Calculated properties

InGaZnO4 (amorphous, low density, 5.24 g/cm³), Ga atom (bonded to 4 O; 2.39 Å from the defect) at an O vacancy holding two H (charge +2; as one H on metal and a hydroxyl; the missing O was bonded to 2 In and 2 Zn; nearest metals Zn at 1.9 Å, Zn at 2.0 Å, In at 2.3 Å, In at 2.7 Å and Ga at 3.5 Å) | DFT-r2SCAN (remark: not checked against measurements; a learned potential made the glass; without the cell's charged background, about 0.2 eV higher per unit of positive charge; with the core hole its sign may differ) | Ga 1s XPS binding energy shift (initial-state approximation) referenced to the mean of all Ga sites in the defect-free film: 0.32 eV | initial-state ΔBE(Ga 1s) vs. the same atom without the defect: 0.06 eV